Simulation summary

[HISS+SOC] AgAuZnSiSe4 (I-4): calculated Eg^dir = 1.406 eV, orientationally averaged effective hole mass (harmonic average) = 0.324 m_0, Hill-averaged shear modulus GH = 20.03 GPa, modulus of elasticity (Hill average) = 54.42 GPa, C11 = 80.58 GPa, C12 = 52.54 GPa